Calculated properties

## amorphous In-Ga oxide (In:Ga = 1:2), O atom (bonded to 1 In and 2 Ga; 3.78 Å from the defect) at an O vacancy (charge 0; the missing O was bonded to 1 In and 2 Ga; nearest metals Ga at 1.7 Å, In at 1.8 Å, Ga at 2.4 Å, Ga at 3.4 Å and Ga at 3.4 Å)
HSE06 on r2SCAN geometries results
remark: such values missed their lab check; a learned potential made the glass; it may ionize in a larger cell
quadrupole coupling C_Q of ¹⁷O: 5.11 MHz

## a-InGaO (In:Ga = 1:1), O atom (neighbours In at 2.07 Å (which has 6 O), In at 2.16 Å (6 O), In at 2.19 Å (5 O), In at 2.21 Å (5 O)), undefected host, quenched structure no. 7, broadening width 1 eV, energies corrected to reproduce the experimental peak in ZnO
r2SCAN with half a core hole results
remark: not checked against measurements; a learned potential made the glass
peak cross-section of the O K-edge absorption (1st of 2 peaks): 1.20 Mb
peak cross-section of the O K-edge absorption (2nd of 2 peaks): 1.05 Mb

## 3-atom Re nanocluster on Mo(110) with O occupying threefold hollows in a (2×1) superstructure at 50% of a monolayer, minimum-energy geometry found, adsorbate–surface reaction allowed
RPBE results
remark: the same calculation in r2SCAN+rVV10 missed its lab check; it reacts with the surface, and a lower structure may well be missing
binding energy per atom against isolated adatoms (positive if bound): 1.29 eV
energy per atom relative to the bulk metal: 1.49 eV
binding energy per atom against free atoms (positive if bound): 5.55 eV

## LiF (space group Fm-3m, No. 225), (211) surface, outermost Li atom of a 15.5 Å thick slab, relaxed 1×1 surface cell, cleaved between atomic planes spaced 0.81 Å apart, both surfaces Li/F-terminated
r2SCAN results
remark: the clean faces are a reconstruction, which may need heat to form
outward displacement from the bulk site: 0.42 Å
lateral displacement from the bulk site: 2.91 Å
Bader charge: 0.90 e
shortest Li-F distance: 1.734 Å

## bare Cu(111), Ge atom (in GeH3; bonded to 3 H, and to 3 Cu of the surface) of the adsorbed product of the step GeH4 → GeH3* + H*, coverage 1.14 per nm²
r2SCAN ΔSCF on r2SCAN+rVV10 geometries results
remark: its lab check passed, but had no case like this; a 3p hole stands in for the 3d one; the product may have lower forms
core-level Ge 3d5/2 binding energy (from the Fermi level, calibrated to one measured line): 29.31 eV

## 2H-WS2 (P63/mmc) with Tc on 4.17% of the W sites (7.7×10²⁰ cm⁻³), bulk layered crystal, periodic array of neutral dopants, at the undoped r2SCAN+rVV10 lattice, site symmetry mm2, no spin-orbit coupling
LAK on r2SCAN+rVV10 geometries results
remark: not checked against measurements; another form is close in energy, and other methods may prefer it; the conduction band edge is ill-defined
shift on doping of the fourth-lowest level into which the conduction band edge splits (minority spin): 0.109 eV
spectral weight of the fourth-lowest level into which the conduction band edge splits (minority spin): 17 %

## Hf–Cp bond cleavage in CpHf(N(CH3)2)3* yielding Hf(N(CH3)2)3* and surface-bound Cp on the Hf/N termination of HfN(100)
optB88-vdW//rev-vdW-DF2 results
remark: this method puts whole depositions too far uphill
reaction energy (each species adsorbed separately): -0.97 eV

## gaseous Nb(NtBu)F, name: (tert-butylimido)fluoroniobium
CCSD(T)//ωB97X-D3(BJ) results
remark: not checked against measurements; a ground state's spin is unsure
adiabatic electron affinity: 1.23 eV
anion vertical detachment energy: 1.47 eV

## amorphous In-Ga-Zn oxide (In:Ga:Zn = 3:1:1), O atom (of those within 4 Å) whose 1s level changes most at an O vacancy (charge 0)
r2SCAN with a full core hole results
remark: such values missed their lab check; a learned potential made the glass; some sites may ionize in a larger cell; some sites aren't minima in HSE06; some sites include a lasting rearrangement of the glass
scatter (1σ) of the centroid of the O K-edge absorption (over 31 sites): 0.25 eV
centroid of the O K-edge absorption (over 528 to 548 eV, with 1 eV broadening, calibrated to ZnO's measured peak, mean over the 3 sites where it's bonded to 2 In and 1 Ga): 538.63 eV
centroid of the O K-edge absorption (over 528 to 548 eV, with 1 eV broadening, calibrated to ZnO's measured peak, mean over the 3 sites where it's bonded to 2 In, 1 Ga and 1 Zn): 538.32 eV
centroid of the O K-edge absorption (over 528 to 548 eV, with 1 eV broadening, calibrated to ZnO's measured peak, mean over the 6 sites where it's bonded to 3 In): 538.34 eV
centroid of the O K-edge absorption (over 528 to 548 eV, with 1 eV broadening, calibrated to ZnO's measured peak, mean over the 4 sites where it's bonded to 3 In and 1 Ga): 538.28 eV
centroid of the O K-edge absorption (over 528 to 548 eV, with 1 eV broadening, calibrated to ZnO's measured peak, mean over the 3 sites where it's bonded to 1 In, 1 Ga and 2 Zn): 538.57 eV

## F-terminated α-cristobalite SiO2(101) (4.9 F/nm²), C atom (bonded to 3 H and N; C-N 1.48 Å) of intact adsorbed Hf(NEtMe)4, adsorbed at an areal density of 0.61/nm²
PBEsol ΔSCF on r2SCAN+rVV10 geometries results
remark: not checked against measurements
core-level C 1s binding-energy shift (relative to C bonded to 3 H and N in gaseous Hf(NEtMe)4, a mean over 4 such atoms): 0.74 eV

## V_O–F complex near the a-La2O3/a-SiO2 interface, 1.8 Å into the a-La2O3 from interface 1
HISS results
remark: one site in one model; a metastable level in HSE06; includes a wider rearrangement of the stack; involves a charge at which the stack's own anions bond to each other; an unsure charge correction; the same calculation in HSE06 missed its lab check
transition level above valence band of amorphous La2O3 (+3/+2): 2.51 eV

## single adatom of Ta at a step of type A (square microfacet) on Au(111)
r2SCAN+rVV10 results
remark: this method missed its lab check on metal adatoms; the adatom is metastable, as it's lower once it enters or rearranges the surface
adsorption energy at the step's foot, from the free atom (negative if bound): -5.977 eV

## ordered Hf0.5Zr0.5O2 (space group Pc, No. 7), lanthanum-for-zirconium substitution neighboring a hydrogen interstitial, polar orthorhombic phase, Hf and Zr in alternate (001) planes, charge -1, spin 1/2, about C1 symmetry, nucleus: Zr with 7 O at 2.08 to 2.21 Å, 3.29 Å from the atom with the most spin
r2SCAN on HSE06 geometries results
remark: not checked against measurements; this charge is never the stable one; the sign means little, as η is near 1
quadrupole coupling eQVzz/h of ⁹¹Zr: -11.5 MHz

## polar Pca2₁ HfO2 containing In on 6.25% of cation sites together with compensating O-site vacancies on 1.56% of O sites, ε = -2% (biaxial), (111) film, Hf30In2O63 SQS supercell, uniform P reversal, oxygen moving across the cation planes via a Pbcm structure
LDA results
remark: the same calculation in r2SCAN+rVV10 missed its lab check; real films switch at far lower fields
intrinsic coercive field from the path's steepest slope (forward): 22.5 MV/cm
intrinsic coercive field from the path's steepest slope (backward): 20.2 MV/cm

## a Si vacancy near the interface of SiO2 on relaxed Si0.75Ge0.25(001), 1.2 Å into the Si0.75Ge0.25 from interface 1, at a site bonded to 1 Ge + 1 O + 2 Si
HSE06 results
remark: one site in one model; includes a wider rearrangement of the stack; the carrier is trapped on other atoms nearby; its rebonding leaves an atom further out short of a bond; this method missed its lab check
effective correlation energy U (charge +1): 1.35 eV

## a-InGaZnO (In:Ga:Zn = 2:1:2), O atom (bonded to 2 In and 1 Zn at 1.93 to 2.20 Å), no defects, quench #6
r2SCAN with semicore states results
remark: such values missed their lab check; a learned potential made the glass
quadrupole coupling C_Q of ¹⁷O: 5.64 MHz

## a-GaZnO (Ga:Zn = 1:2), Zn atom (bonded to 4 O; 3.36 Å from the defect) at interstitial H (charge -1; as H on metal; nearest metals Ga at 1.7 Å, Zn at 1.7 Å, Ga at 2.6 Å, Zn at 2.9 Å and Zn at 3.3 Å)
HSE06 on r2SCAN geometries results
remark: such values missed their lab check; a learned potential made the glass; usually not the lowest form at this charge
quadrupole coupling C_Q of ⁶⁷Zn: 15.4 MHz

## amorphous Al2O3 capacitor with W(110) electrodes and 6.2 excess O atoms per nm², Al atom (bonded to 5 O at 1.81 to 1.95 Å; bonded to the added O; 3.0 Å into the amorphous Al2O3 from the electrode's outer plane) at interstitial O (1.3 Å outside the electrode's outer plane) in a stack
r2SCAN results
remark: one small model of the interface; the stack has a lower, rebuilt form
Bader charge of Al (ground state): 2.60 e
gain of electrons on the atom with a core hole (in the bands within about 1 eV of the Fermi level): 0.00

## bare GaN(10-10), ordered monolayer of the carboxylic acid C11H5F17O2 (R-COOH → RCOO* + H*, R = 1H,1H,2H,2H-perfluorodecyl, H* on a surface anion), 3.04 molecules per nm², 1 per cell
rev-vdW-DF2 results
number of gauche bonds in the tails: 0 per cell
mean number of bonds to the surface: 2 per molecule
mean bond length from the molecule's O to the surface's Ga: 1.99 Å

## a-InZnO (In:Zn = 1:3), In atom (bonded to 6 O; 2.50 Å from the defect) at interstitial H (charge +1; as a hydroxyl; nearest metals Zn at 2.3 Å, In at 2.5 Å, In at 2.5 Å, In at 2.7 Å and In at 2.8 Å)
HSE06 on r2SCAN geometries results
remark: such values missed their lab check, which had only other elements; a learned potential made the glass
quadrupole coupling C_Q of ¹¹⁵In: 158 MHz

## niobium incorporated at one Si lattice site 5.3 Å beneath the ZrSi2(021) surface (Si-terminated), lattice parameters c < a < b, Nb relaxed off-site
RPBE on rescaled rev-vdW-DF2 geometries results
remark: the same calculation in rev-vdW-DF2 missed its lab check on pure metals
substitution energy (Nb taken from solid Nb, Si returned to solid Si): 2.41 eV

## a-InGaZnO (In:Ga:Zn = 1:3:6), Ga atom (neighbours O at 1.82, 1.83 and 1.88 Å; H at 1.61 Å; nearest metal Zn at 2.91 Å; 1.61 Å from the defect) at an O vacancy holding two H (charge 0; as two H on metals; the missing O was bonded to 1 Ga and 3 Zn; nearest metals Ga at 1.6 Å, Zn at 2.1 Å, Zn at 2.2 Å, Zn at 2.7 Å and Zn at 3.4 Å)
r2SCAN results
remark: not checked against measurements; a learned potential made the glass; with the core hole its sign may differ
initial-state Ga 1s binding-energy shift (relative to its element's mean in the defect-free film): 0.27 eV
initial-state Ga 1s binding-energy shift (relative to the same atom without the defect): 0.48 eV

## surface reaction MoOI_ads → MoI_ads + O_ads on tetragonal MoSi2(110) terminated by both Mo and Si atoms
optB88-vdW//rev-vdW-DF2 results
remark: the same calculation in rev-vdW-DF2 missed its lab check; the saddle has no imaginary mode on a rigid slab
activation barrier from the adsorbed reactant: 1.07 eV

## Ti interfacial diffusion along the coincidence boundary between Cu(111) and 3C-SiC(111) terminated by Si, 13:9 coincidence cell, rotation angle 13.9°, SiC strained by -1.4% and -1.4%
r2SCAN results
remark: this method missed its lab check; an idealized interface
energy of the substitutional Ti above the most stable state of Ti there: 0.00 eV
energy of the pair of substitutional Ti and a vacancy on Cu sites above the most stable state of Ti there: 0.89 eV